Simulation summary

Within PET-OMat-S (machine-learned potential), SnGe₅Si₅C (space group Cm) is found to have a ΔH_f of 0.26 eV/atom.
The (010) surface of Ti2V2C3 (space group C2/m) (6.0 Å film) was studied in HSE06 hybrid DFT (remark: doubtful), where its E_vac − E_F equals 3.35 eV.
Within HSE06 hybrid DFT, a Hf₂Ti₄In₃(1 0 0) slab (space group C2/m) (13.8 Å film) (remark: doubtful: it includes the strain energy of another functional's geometry) is found to have a surface energy of 1.74 J/m2.
A neutral As vacancy (next to 1 As, 2 Au and 1 Ni) in NiAu3As8 (space group R-3) (24-atom cell, from the pure elements) was studied in r2SCAN+SOC (remark: doubtful: it includes the strain energy of another functional's geometry), where its formation energy E_f equals 1.37 eV.
Within DFT-LDA, a CmAs(0 0 1) slab (space group Fm3̄m) (11.6 Å film) is found to have a magnetic moment of 1.75 μB per atom.
Titanium on the indium site (Ti_{In}) in InAl₂BN₄ (space group P4̄2m) (1 in 8) was studied in r2SCAN meta-GGA, where its unit-cell edge length a equals 4.389 Å, its lattice constant c equals 4.291 Å, its avg. dopant–NN distance (4 neighbors) equals 1.888 Å and its atomic volume change ΔΩ/Ω_0 equals 0.828 %.
Within r2SCAN+rVV10, RuFeP₄ (space group P2/m) (remark: doubtful) is found to have a reciprocal of the direction-averaged inverse hole effective mass of 0.615 m₀.
Within DFT (PBEsol), a neutral carbon-site vacancy (V_{C}) (next to 2 Hf and 4 Ti) in Hf₃Ti₂C₂N₃ (space group Imm2) (50-atom cell) is found to have an electronic density of states near the Fermi level (within about 0.4 eV) of 0.302 states/eV per atom.
Within HSE06 hybrid DFT, Sc₃Zn₄Sn₂ (space group P6̄2m) is found to have a ΔH_f of -0.48 eV/atom.
a La₅YAs₆(0 1 0) slab (space group C2/m) (12.8 Å film) was studied in PET-OMAD-S (machine-learned potential), where its surface energy equals 0.89 J/m2.
Tin on the silicon site (Sn_{Si}) in monoclinic Pt₃Si (1 in 8) was studied in r2SCAN meta-GGA, where its unit-cell edge length a equals 7.800 Å, its b-axis lattice constant equals 7.849 Å, its lattice constant c equals 5.437 Å, its avg. dopant–NN distance (6 neighbors) equals 2.623 Å and its atomic volume change ΔΩ/Ω_0 equals 1.522 %.
Within HSE06 hybrid DFT, the (010) surface of Ca3Ni2Sn4 (space group C2/m) (4.6 Å film) is found to have a calculated bandgap of 0.00 eV.
Within HSE06 hybrid DFT, a LaSeCl(1 0 0) slab (space group Pnma) (11.3 Å film) is found to have a valence band maximum below the vacuum level of 6.30 eV.
Titanium on the tantalum site (Ti_{Ta}) in TaCoSi (space group Pnma) (1 in 8) was studied in DFT (PBEsol), where its electronic density of states near the Fermi level (within about 0.4 eV) equals 0.510 states/eV per atom.
Cd substituting for Hg (site 1 of 2) in Hg3ZrS2Cl6 (space group P21/c) (1 in 6) was studied in DFT (PBEsol), where its calculated largest spacing between adjacent energy levels near the Fermi level equals 2.649 eV and its calculated occupied-unoccupied gap equals 2.649 eV.
Within DFT-LDA, a sheet of HfZrS2Te2 is found to have an E_vac − E_F of 5.22 eV.
a LuCuAs₂(1 0 0) slab (space group P4/nmm) (9.5 Å film) was studied in r2SCAN+SOC, where its electronic density of states near the Fermi level (within about 0.2 eV) equals 0.320 states/eV per atom.
a Zr₆IrCu₅(0 1 0) slab (space group Cmmm) (13.6 Å film) was studied in HSE06 hybrid DFT, where its electronic density of states near the Fermi level (within about 0.2 eV) equals 0.716 states/eV per atom.
Within DFT (PBEsol), a neutral antimony-on-tantalum antisite defect (Sb_{Ta}) in Ta₆GaSb (space group Pm3̄) (32-atom cell) is found to have an electronic density of states near the Fermi level (within about 0.4 eV) of 0.763 states/eV per atom.
Within r2SCAN+rVV10, a Ta₅W₂(0001) slab (space group R3̄m) (6.5 Å film) is found to have a surface energy of 3.86 J/m2.
ScHfZn₂ (space group Fm3̄m) was studied in HISS, where its electronic density of states near the Fermi level (within about 0.2 eV) equals 0.530 states/eV per atom and its Fermi velocity averaged over the Fermi surface equals 3.999 10⁵ m/s.
Tin on the germanium site (Sn_{Ge}) in Sr₂ZrGeO₆ (space group Fm3̄m) (1 in 4) was studied in r2SCAN meta-GGA, where its unit-cell edge length a equals 8.001 Å, its avg. dopant–NN distance (6 neighbors) equals 1.995 Å and its atomic volume change ΔΩ/Ω_0 equals 2.916 %.
The (10-10) surface of CsVI3 (space group P63/mmc) (6.9 Å film) was studied in r2SCAN meta-GGA (remark: not the ground state), where its surface energy equals 0.09 J/m2.
Arsenic on the germanium site (As_{Ge}) (site 3 of 4) in GeSiC (space group P1) (1 in 8) was studied in HISS, where its electronic density of states near the Fermi level (within about 0.4 eV) equals 0.049 states/eV per atom.
a Ti₅PdSb₂(1 0 1) slab (space group I4/mcm) (11.5 Å film) was studied in SG4 (remark: doubtful: it includes the strain energy of another functional's geometry), where its surface energy equals 1.79 J/m2.
a Ba₂Sc₂Sb₂P(1 0 0) slab (space group I4/mmm) (4.9 Å film) was studied in r2SCAN meta-GGA, where its surface energy equals 0.61 J/m2.
Within r2SCAN+rVV10+SOC, an YCoAl₂(0 0 1) slab (space group Cmcm) (14.0 Å film) is found to have an electronic density of states near the Fermi level (within about 0.2 eV) of 0.645 states/eV per atom.
Within DFT (PBEsol), a Rb₂PuCl₆(101̄0) slab (space group P3̄m1) (12.5 Å film) is found to have an E_vac − E_CBM of 4.84 eV.
Within MACE-MPA-0 (machine-learned potential), a neutral niobium-site vacancy (V_{Nb}) (8-fold site) in Nb₈Pd (space group I4/mmm) (27-atom cell, Pd-rich) is found to have a formation energy E_f of 2.18 eV.
a Mg₂Rh₆C(1 1 1) slab (space group Fm3̄m) (13.6 Å film) was studied in HSE06 hybrid DFT, where its electronic density of states near the Fermi level (within about 0.2 eV) equals 0.577 states/eV per atom.
TiTa5W6 (space group Immm) was studied in HISS, where its calculated bandgap equals 0.00 eV.
A thin film exposing the (010) face of Fe₂C (diiron carbide) (about 10 Å thick, with Cr for the outermost Fe) was studied in PBEsol+DMFT, where its largest persistent d-electron local moment in the paramagnet equals 3.623 μ_B and its max. d-shell μ_inst equals 3.846 μ_B.